ScPt2Ge (Cmcm, #63) was studied in r²SCAN, where its interband ε2 (0.5 eV) equals 9.5, its interband ε2 (0.75 eV) equals 13, its interband ε2 (1 eV) equals 20, its interband ε2 (1.25 eV) equals 15, its interband ε2 (1.5 eV) equals 16 and its interband ε2 (2 eV) equals 21.